DFT results

amorphous InGaZnO4, O atom (bonded to 1 Ga and 2 Zn; to 2 Ga and 1 Zn without the defect; 3.43 Å from the defect) at interstitial H (charge -1; as a hydroxyl; nearest metals Ga at 2.5 Å, In at 2.7 Å, In at 2.9 Å, In at 2.9 Å and Zn at 3.0 Å) | DFT (r2SCAN) (remark: such values missed their lab check; a learned potential made the glass; it may ionize in a larger cell; metals trap two of the electrons, and in HSE06 such forms are almost never as stable as charge +1; includes a lasting rearrangement of the glass) | ¹⁷O quadrupolar coupling constant C_Q 5.59 MHz | EFG tensor asymmetry 0.46